Simulation summary

Crystal; Case; Theory; Remark; Core-level Ru 3d5/2 binding-energy shift (relative to the substrate's own line) [eV]
pristine RuAl (110) facet; "surface Ru atom (bonded to 6 Al and 4 Ru, and to Cl of the adsorbate; 0.1 Å above the adsorbate-free surface's top heavy atom) beside intact adsorbed SiMe3Cl, θ = 1.00 nm⁻²"; RPBE ΔSCF on r2SCAN+rVV10 geometries; "its lab check passed, but had no case like this; at best metastable, as a reacted form is lower"; 0.03